Compound & Symmetry & Theory & Donor level depth E$_C$ − E$_D$ (hydrogenic model) [meV] & Donor Bohr radius [Å] & Static relative permittivity ε$_r$ screening a point charge \\
\hline
InSiS$_3$ & No. 162 & r2SCAN+rVV10 & 31.1 & 22.2 & 10.5 \\
rock-salt BaS & Fm-3m & r2SCAN+rVV10 & 60.8 & 9.5 & 12.6 \\
LiBO$_2$ & No. 122 & r²SCAN & 176.24 & 5.5 & 7.5 \\
ordered Mg$_{0.8}$Zn$_{0.2}$Se & No. 36 & r2SCAN+rVV10 & 60.2 & 16.8 & 7.1 \\
ordered Mg$_{2.5}$Zn$_{0.5}$N$_2$ & No. 59 & r²SCAN & 17.1 & 32.5 & 13.1 \\
chalcopyrite CdSiP$_2$ & - & r²SCAN & 35.3 & 16.8 & 12.1 \\
wurtzite CdTe & No. 186 & r2SCAN+rVV10 & 13.1 & 54.3 & 10.1 \\
wurtzite ZnO & No. 186 & r²SCAN & 35.6 & 21.9 & 9.2 \\
Rb3NaW2O8 & P-3m1 & r²SCAN & 224.54 & 4.8 & 8.2 \\
In$_2$SiI$_8$ & No. 12 & r2SCAN+rVV10 & 82.98 & 9.2 & 9.7 \\
SrZnO$_2$ & No. 62 & r²SCAN & 35.8 & 15.2 & 13.1 \\
ordered Mg$_{0.2}$Cd$_{0.8}$Se & No. 82 & r2SCAN+rVV10 & 23.1 & 34.5 & 9.0 \\
chalcopyrite CdSiAs$_2$ & - & r²SCAN & 5.6 & 93.5 & 13.8 \\
ordered Mg$_{0.5}$Hg$_{0.5}$Te & No. 122 & r2SCAN+rVV10 & 11.1 & 50.7 & 12.8 \\
SrGa$_2$As$_2$ & No. 10 & r²SCAN & 6.7 & 60.7 & 17.4 \\
CaZrGeO$_5$ & No. 2 & r²SCAN & 46.1 & 9.8 & 15.7 \\
AgAl5S8 & F-43m & r²SCAN & 34.6 & 19.1 & 10.8 \\
Zn$_2$GeS$_4$ & No. 121 & r²SCAN & 70.7 & 12.3 & 8.3 \\
GaSnS3 & P-31m & r2SCAN+rVV10 & 10.6 & 42.3 & 16.4 \\
ordered Hg$_{0.4}$Cd$_{0.4}$Zn$_{0.2}$Te & No. 5 & r2SCAN+rVV10 & 3.3 & 150.2 & 14.6 \\
BiScO$_3$ & No. 161 & r²SCAN & 8.8 & 21.1 & 38.6 \\
Ag$_2$ZnIn$_2$S$_5$ & No. 8 & r²SCAN & 22.2 & 33.3 & 9.7 \\
Ag$_2$P$_3$ & No. 12 & r²SCAN & 21.5 & 21.5 & 15.0 \\
half-Heusler LiMgSb & - & r2SCAN+rVV10 & 30.4 & 19.1 & 12.2 \\
ordered In$_{0.5}$Ga$_{1.5}$O$_3$ & No. 8 & r²SCAN & 24.1 & 22.1 & 13.5 \\
Na$_3$AlAs$_2$ & No. 72 & r²SCAN & 14.4 & 35.9 & 14.1 \\
olivine-type Ca$_2$GeO$_4$ & - & r²SCAN & 148.2 & 6.5 & 7.8 \\
Mg3ZnS4 & P-43m & r²SCAN & 88.4 & 12.0 & 6.8 \\
SrMg$_2$As$_2$ & No. 164 & r²SCAN & 51.2 & 10.1 & 13.1 \\
BaLu$_2$Se$_4$ & No. 62 & r2SCAN+rVV10 & 42.3 & 12.1 & 14.0 \\
Ba$_2$ZnSe$_3$ & No. 62 & r²SCAN & 73.4 & 7.6 & 13.0 \\
Mg2Ge2As3P & C2 & r²SCAN & 13.6 & 45.0 & 11.7 \\